DFT results

crystal & symmetry & method & remark & excess enthalpy over a mechanical mixture of Pmm2 Li$_{2}$H$_{4}$O$_{2}$BrI and Pmm2 Na$_{2}$H$_{4}$O$_{2}$BrI [meV atom⁻¹] \\
\hline
NaLiH4O2BrI & Pm & MACE-MPA-0 (machine-learned potential) & doubtful: the cell and its end members may not have kept one structure & 0.956 \\